{"formula": "GaAlBN3", "sg": "P3m1", "xc": "mBJ", "computed energy band gap [eV]": 4.1}